{"formula": "isolated neutral Ti–Ga atom pair", "case": "lowest state found, a positive value means Ga is the positive end of the dipole", "xc": "scalar-relativistic r²SCAN", "dipole moment at a separation of 0.25 Å [D]": -0.24, "dipole moment at a separation of 0.3 Å [D]": -0.58, "dipole moment at a separation of 0.35 Å [D]": -1.83, "dipole moment at a separation of 0.4 Å [D]": -3.71, "dipole moment at a separation of 0.45 Å [D]": -2.41, "dipole moment at a separation of 0.5 Å [D]": -3.49}
{"formula": "isolated neutral P–Fe atom pair", "case": "lowest state found, a positive value means Fe is the positive end of the dipole", "xc": "scalar-relativistic r²SCAN", "dipole moment at a separation of 0.2 Å [D]": -4.86, "dipole moment at a separation of 0.25 Å [D]": -3.07, "dipole moment at a separation of 0.3 Å [D]": -3.05, "dipole moment at a separation of 0.35 Å [D]": -3.07, "dipole moment at a separation of 0.4 Å [D]": -1.19, "dipole moment at a separation of 0.45 Å [D]": 0.85}
{"formula": "gaseous AuCl(N2)", "case": "name: chloro(dinitrogen)gold", "xc": "ωB97M-V without VV10//ωB97X-D3(BJ)", "μ [D]": 5.07}
{"formula": "gaseous AlOBr", "case": "name: bromooxoaluminium", "xc": "ωB97M-V without VV10//ωB97X-D3(BJ)", "μ [D]": 4.58}
{"formula": "gaseous MoH(CH2CHCH2)(CH3O)Cp(CO)", "xc": "ωB97X-D3(BJ)", "dipole moment μ [D]": 2.93}
{"formula": "gaseous AlH2(hmds)", "case": "name: (bis(trimethylsilyl)amido)dihydridoaluminium", "xc": "ωB97M-V without VV10//ωB97X-D3(BJ)", "μ [D]": 0.89}
{"formula": "gaseous GaH2F", "case": "name: fluorodihydridogallium", "xc": "ωB97M-V without VV10//ωB97X-D3(BJ)", "μ [D]": 2.37}
{"formula": "gaseous InMeF2", "xc": "PBE0-D3(BJ)", "electric dipole moment [D]": 4.66, "HOMO level [eV]": -9.25, "calculated HOMO–LUMO gap [eV]": 7.45, "ZPVE [kJ mol⁻¹]": 102.7, "S°(298 K) [J/(mol K)]": 332, "harmonic frequency of the strongest IR band [cm⁻¹]": 587}